Simulation summary

According to EAM (force field), Ni3Fe (R-3m) has an energy relative to the Pmmn structure of 27.17 meV/atom. At the WC level, ordered Mg0.5Zn0.5O (R-3m) (remark: doubtful: it includes the strain energy of another functional's geometry) shows an energy relative to the Pmmn structure of 4.09 meV/atom. At the r2SCAN level, Nb2O5 (I4/mmm) (remark: doubtful: it includes the strain energy of another functional's geometry) shows an energy relative to the Pmmn structure of 156.0 meV/atom.